Formula	Symmetry	Theory	Formation energy [eV/atom]
ZnInGaSe2STe	P1	PET-MAD-S 1.6 (machine-learned potential)	-0.7
Sr4MgAg	P4/mmm	r2SCAN+SOC	-0.1
CsLiCdF6	P312	r2SCAN+D3(BJ)-ATM	-2.1
Li2BaCaSb2	P-3m1	AM05	-0.9